First-principles data

Compound	System	Theory	Remark	Result
hydroxylated α-Al2O3(0001), with 15.3 bridging OH per nm²	Cl atom (in Cl2Hf; bonded to Hf; accepting an H bond from O) of the adsorbed product of the step O-H* + O-HfCl3* → (O)2HfCl2* + HCl (earlier: HfCl4 binds at O-H and loses Cl as HCl), coverage 0.73 per nm²	PBEsol ΔSCF on r2SCAN+rVV10 geometries	its lab check passed, but had no case like this; the product may have lower forms	Cl 2p3/2 XPS binding energy referred to the vacuum level of the surface before adsorption and calibrated to a single measured peak 202.81 eV
α-cristobalite SiO2(101) with 2.4 OSiMe3 and 2.4 OH per nm²	Cl atom (bonded to C of the surface; accepting an H bond from O) of reacted Cl2 (split into CH3Cl (with CH3 from the slab, with no bond to the surface) and Cl (on Si)), coverage 0.61 per nm²	HSE06 ΔSCF on r2SCAN+rVV10 geometries	its lab check passed, but had no case like this; one of several forms of this termination; other products may be lower	Cl 2p3/2 XPS binding energy referred to the vacuum level of the surface before adsorption and calibrated to a single measured peak 205.10 eV
aminated monoclinic HfO2(001), with 3.8 bridging NH2 and 3.8 bridging OH per nm²	Cl atom (bonded to Hf of the surface; accepting an H bond from N, accepting an H bond from O) of reacted SiMe3Cl (split into C3H9Si (on N) and Cl (on Hf)), coverage 0.95 per nm²	r2SCAN ΔSCF on r2SCAN+rVV10 geometries	its lab check passed, but had no case like this; the surface is metastable, as it has a lower form; other products may be lower	Cl 2p3/2 XPS binding energy referred to the vacuum level of the surface before adsorption and calibrated to a single measured peak 202.12 eV
half-monolayer (2×1) phase of O in triply coordinated sites on Mo(110)	Cl atom (bonded to 3 Mo of the surface; one of 2 alike) of reacted TiCl4 (split into Cl2Ti (on Mo and O) and 2 × Cl (on Mo)), coverage 0.89 × 10¹⁴ cm⁻²	PBEsol ΔSCF on r2SCAN+rVV10 geometries	its lab check passed, but had no case like this; other products may be lower	Cl 2p3/2 XPS peak position on a Fermi-referenced binding-energy scale calibrated with one measured line 199.01 eV
Ru(0001) (clean surface)	Cl atom (in Cl3Mo; bonded to Mo, and to Ru of the surface; Cl-Mo 2.36 Å, Cl-surface Ru 2.57 Å) of the adsorbed product of the step MoCl4* → MoCl3* + Cl* (earlier: MoCl5 dissociates at its bond to Cl), coverage 0.99 × 10¹⁴ cm⁻²	RPBE ΔSCF on r2SCAN+rVV10 geometries	its lab check passed, but had no case like this; the product may have lower forms	Cl 2p3/2 XPS peak position on a Fermi-referenced binding-energy scale calibrated with one measured line 198.79 eV
W(110) (clean surface)	Cl atom (bonded to 3 W of the surface; one of 2 alike) of reacted Cl2 (split into 2 × Cl (on W)), coverage 0.88 × 10¹⁴ cm⁻²	PBEsol ΔSCF on r2SCAN+rVV10 geometries	its lab check passed, but had no case like this; other products may be lower	Cl 2p3/2 XPS peak position on a Fermi-referenced binding-energy scale calibrated with one measured line 199.70 eV
clean (010)-oriented NiSi surface (Pnma convention, b shorter than a and c)	Cl atom (bonded to Si of the surface) of reacted SiMeCl3 (split into CH3Cl2Si (on Ni and Si) and Cl (on Si)), coverage 0.89 × 10¹⁴ cm⁻²	PBEsol ΔSCF on r2SCAN+rVV10 geometries	its lab check passed, but had no case like this; the thin slab distorts; the surface is metastable, as it has a lower form; other products may be lower	Cl 2p3/2 XPS peak position on a Fermi-referenced binding-energy scale calibrated with one measured line 198.75 eV
bare RuAl (110) substrate	Cl atom (in Cl3OW; bonded to W, and to Ru of the surface) of reacted WOCl4 (split into Cl3OW (on Al and Ru) and Cl (on Al and Ru)), coverage 1.00 × 10¹⁴ cm⁻²	RPBE ΔSCF on r2SCAN+rVV10 geometries	its lab check passed, but had no case like this; other products may be lower	Cl 2p3/2 XPS peak position on a Fermi-referenced binding-energy scale calibrated with one measured line 199.17 eV
Si(110):H with a single H on every topmost Si atom	Cl atom (in ClMoO2; bonded to Mo) of the adsorbed product of the step Si-H* + MoO2Cl2 → Si-MoO2Cl* + HCl, coverage 0.80 × 10¹⁴ cm⁻²	r2SCAN ΔSCF on r2SCAN+rVV10 geometries	its lab check passed, but had no case like this; the product may have lower forms; less sure, as electrons probably drifted into a level that the hole pulls down	Cl 2p3/2 XPS binding energy referred to the vacuum level of the surface before adsorption and calibrated to a single measured peak 203.97 eV
β-Si3N4(0001) surface with 6.0 NH2 and 6.0 NH groups per nm²	Cl atom (bonded to Ga; accepting an H bond from N; one of 3 alike) of intact adsorbed GaCl3, coverage 0.67 × 10¹⁴ cm⁻²	PBEsol ΔSCF on r2SCAN+rVV10 geometries	its lab check passed, but had no case like this	Cl 2p3/2 XPS binding energy referred to the vacuum level of the surface before adsorption and calibrated to a single measured peak 203.07 eV
Rh(111) (clean surface)	Cl atom (bonded to Nb, and to Rh of the surface; one of 2 alike) of intact adsorbed NbCl5, coverage 1.01 × 10¹⁴ cm⁻²	PBEsol ΔSCF on r2SCAN+rVV10 geometries	its lab check passed, but had no case like this; at best metastable, as a reacted form is lower	Cl 2p3/2 XPS peak position on a Fermi-referenced binding-energy scale calibrated with one measured line 198.62 eV
bare monoclinic-phase ZrO2 (-111) substrate	Cl atom (bonded to 2 Zr of the surface) of reacted Cl2 (split into Cl (on O) and Cl (on Zr)), coverage 0.75 × 10¹⁴ cm⁻²	PBEsol ΔSCF on r2SCAN+rVV10 geometries	its lab check passed, but had no case like this; other products may be lower	Cl 2p3/2 XPS binding energy referred to the vacuum level of the surface before adsorption and calibrated to a single measured peak 203.31 eV
bare Al(111)	Cl atom (in ClH2Si; bonded to Si, and to Al of the surface) of reacted SiH2Cl2 (split into ClH2Si (on Al) and Cl (on Al)), coverage 0.91 per nm²	PBEsol ΔSCF on r2SCAN+rVV10 geometries	its lab check passed, but had no case like this; other products may be lower	Cl 2p3/2 XPS peak position on a Fermi-referenced binding-energy scale calibrated with one measured line 199.39 eV
Ir(111) (clean surface)	Cl atom (bonded to Ti, and to Ir of the surface; one of 3 alike) of intact adsorbed TiCl4, coverage 0.98 × 10¹⁴ cm⁻²	RPBE ΔSCF on r2SCAN+rVV10 geometries	its lab check passed, but had no case like this	Cl 2p3/2 XPS peak position on a Fermi-referenced binding-energy scale calibrated with one measured line 198.22 eV